Simulation summary

InAl2AsBi2 in Cm, (010) surface, 8.9 Å film by LAK -> electron affinity 3.6 eV
2H-SnS2 in P-3m1, No. 164, freestanding sheet, thickness of 4 layers by r2SCAN+D3(BJ) -> mean distance to the closest neighbouring atom 2.569 Å, thickness between the outermost atoms 20.81 Å, mean spacing of neighbouring layers 5.960 Å
cubic Pb3Y in Pm-3m, No. 221, (111)-oriented surface, 17.0 Å slab by GGA-PBE -> vacuum work function 3.7 eV
rhombohedral ordered In0.5Ga0.5Se in R3m, No. 160, with +2% equibiaxial strain parallel to (0001) in the ordered crystal's frame by PBE+D3(BJ) -> a-axis length 3.971 Å, cell parameter along the c axis 24.03 Å